Calculated properties

| compound | case | method | result |
|---|---|---|---|
| first intermediate in the aqueous cleavage of the Si-Cl bond of SiCl3-Cl by water | 3 further explicit waters, in pure water, associative path; at this point: adduct | ωB97M-V/SMD//B3LYP-D4 | Si-Cl WBO (bond to leaving group) 0.80; IAO-derived charge of the silicon center 1.24 e; IAO atomic charge on the departing Cl atom -0.37 e; Si-O Wiberg bond order (new bond) 0.47 |
| intermediate in the aqueous cleavage of the Si-Cl bond of SiCl3-Cl by HF | 3 further explicit waters, etchant at 1 mol/L, associative path; at this point: adduct | ωB97M-V/SMD//B3LYP-D4 | Si-Cl WBO (bond to leaving group) 0.80; IAO-derived charge of the silicon center 1.29 e; IAO atomic charge on the departing Cl atom -0.38 e; Si-F Wiberg bond order (new bond) 0.46 |
| the first transition state in the aqueous cleavage of the Si-Cl bond of SiCl3-Cl by water (helped by HF) | 3 further explicit waters, etchant at 1 mol/L, associative path; at this point: Si-F forms and H transfer | ωB97M-V/SMD//B3LYP-D4 | Si-Cl WBO (bond to leaving group) 0.88; IAO-derived charge of the silicon center 1.19 e; IAO atomic charge on the departing Cl atom -0.30 e; Si-F Wiberg bond order (forming bond) 0.13 |
| the intermediate in the aqueous cleavage of the Si-Cl bond of SiH(SiH3)2-Cl (a cluster model of silicon after a halogen's etch) by water | 3 further explicit waters, in pure water, associative path; at this point: adduct | ωB97M-V/SMD//B3LYP-D4 | Si-Cl WBO (bond to leaving group) 0.41; IAO-derived charge of the silicon center 0.52 e; IAO atomic charge on the departing Cl atom -0.64 e; Si-O Wiberg bond order (new bond) 0.40 |
| third transition state in the aqueous cleavage of the Si-Cl bond of SiCl3-Cl by water | 3 further explicit waters, in pure water, associative path; at this point: Si-Cl breaks | ωB97M-V/SMD//B3LYP-D4 | Si-Cl WBO (bond to leaving group) 0.41; IAO-derived charge of the silicon center 1.31 e; IAO atomic charge on the departing Cl atom -0.59 e |
| second transition state in the aqueous cleavage of the Si-Cl bond of SiH(SiH3)2-Cl (a cluster model of silicon after a halogen's etch) by water (helped by HF) | 3 further explicit waters, etchant at 1 mol/L, associative path; at this point: Si-Cl breaks and 3 H transfers | ωB97M-V/SMD//B3LYP-D4 | Si-Cl WBO (bond to leaving group) 0.23; IAO-derived charge of the silicon center 0.57 e; IAO atomic charge on the departing Cl atom -0.68 e |
| second transition state in the aqueous cleavage of the Si-Cl bond of Si(OSiH3)(OH)2-Cl (a cluster model of SiO2 with leftover Cl) by water (helped by HF) | 3 further explicit waters, etchant at 1 mol/L, associative path; at this point: Si-Cl breaks and H transfer | ωB97M-V/SMD//B3LYP-D4 | Si-Cl WBO (bond to leaving group) 0.33; IAO-derived charge of the silicon center 1.85 e; IAO atomic charge on the departing Cl atom -0.69 e |
| intermediate in the aqueous cleavage of the Si-Cl bond of Si(OSiH3)3-Cl (a cluster model of SiO2 with leftover Cl) by HF2⁻ | 3 further explicit waters, etchant at 1 mol/L, associative path; at this point: adduct | ωB97M-V/SMD//B3LYP-D4 | Si-Cl WBO (bond to leaving group) 0.49; IAO-derived charge of the silicon center 1.81 e; IAO atomic charge on the departing Cl atom -0.59 e; Si-F Wiberg bond order (new bond) 0.46 |